When monoclinic BaCsNbO₄ (P2₁/m) is calculated with r2SCAN+rVV10, the electrons per atom (filled shells, Cs 5p) is 5.9, the band centre from the valence band top (filled shells, Cs 5p) is -6.26 eV, the electrons per atom (filled shells, Ba 5p) is 6.0, the band centre from the valence band top (filled shells, Ba 5p) is -9.99 eV, the electrons per atom (filled shells, Nb 4d) is 2.8 and the band centre from the valence band top (filled shells, Nb 4d) is -2.17 eV.

When triclinic F₆SnTlV (P1) is calculated with r2SCAN+U, the mean Bader basin volume (Tl) is 28.6 Å³, the mean Bader basin volume (Sn) is 22.9 Å³, the mean Bader basin volume (V) is 8.0 Å³ and the mean Bader basin volume (F) is 14.8 Å³.

When triclinic Ba₂GaGdS₅ (P1̄) is calculated with r2SCAN+rVV10, the mean electron effective mass is 0.64 m_e.

We ran DFT-r2SCAN on LaCo3Zn2 (P6/mmm) and found that its interband ε2 (0.5 eV) is 40, its interband ε2 (0.75 eV) is 40, its interband ε2 (1 eV) is 38, its interband ε2 (1.25 eV) is 25, its interband ε2 (1.5 eV) is 20 and its interband ε2 (2 eV) is 17.

When Rb3NaTi2Cl9 (Cm) is calculated with r2SCAN+U+rVV10 shifted to the HSE06 gap, the refractive index at 589 nm (along b) is 1.66, the refractive index at 589 nm (at 11° from c) is 1.68 and the refractive index at 589 nm (at 11° from a) is 1.71.

We ran r2SCAN+U on K2Mn3V2O8(OH)2 (C2/m) and found that its bulk over shear modulus is 2.32, its longitudinal sound speed is 5.47 km/s, its transverse sound speed is 2.86 km/s, its mean sound speed is 3.20 km/s, its Debye temperature is 408 K and its minimum lattice thermal conductivity is 1.1 W/(m K).

When orthorhombic F₄V (Pmna) is calculated with r2SCAN+U+rVV10, the electrons per atom (filled shells, V 3d) is 2.7, the band centre from the valence band top (filled shells, V 3d) is -3.66 eV, the electrons per atom (filled shells, F 2p) is 5.5 and the band centre from the valence band top (filled shells, F 2p) is -3.79 eV.

We ran r2SCAN+rVV10 on triclinic C₁₈H₂₀O (P1̄) and found that its mean electron effective mass is 17.00 m_e.

When tetragonal TiYZn₂ (P4/mmm) is calculated with DFT-r2SCAN, the absorption of a small sphere in water (400 to 700 nm) is 16 μm²/μm³ and the absorption of a small sphere in water (700 to 1350 nm) is 5.5 μm²/μm³.

When orthorhombic Ba₃Cu₆Ga₅ (Immm) is calculated with DFT-r2SCAN, the electrons per atom (filled shells, Ga 4p) is 2.7 and the band centre from the Fermi level (filled shells, Ga 4p) is -2.29 eV.

When monoclinic IrRh₃Zn (C2/m) is calculated with DFT-r2SCAN, the net magnetic moment is 0.02 μB/atom.

When orthorhombic Ag₂Al₆Cu (Immm) is calculated with DFT-r2SCAN, the shear modulus is 41.7 GPa, the Young's modulus is 109 GPa, the Poisson ratio is 0.31, the density is 4.65 g/cm³, the hydrostatic bulk modulus is 97.2 GPa and the universal anisotropy index is 0.66.

When Y2TeSe (P63/mmc) is calculated with r2SCAN+rVV10, the mean Bader charge (Y) is 1.63 e, the mean Bader charge (Te) is -1.48 e and the mean Bader charge (Se) is -1.79 e.

When orthorhombic Ir₂S₂Sc₇ (Imm2) is calculated with DFT-r2SCAN, the plasma frequency is 1.38 eV, the rms Fermi velocity is 1.68 ×10⁵ m/s, the resistivity times mean free path is 47.7 ×10⁻¹⁶ Ω m², the lowest plasma frequency is 0.81 eV, the highest plasma frequency is 2.08 eV and the resistivity times mean free path along best axis is 22.2 ×10⁻¹⁶ Ω m².

We ran DFT-r2SCAN on trigonal Ga₃W₂Zn₉ (P3̄m1) and found that its states at Fermi level with spin-orbit coupling is 0.23 per eV per atom.

We ran DFT-r2SCAN on Ta14NbIr (Cmmm) and found that its width of hyperbolic range is 0.00 eV and its mean interband ε2 from 800 to 2500 nm is 34.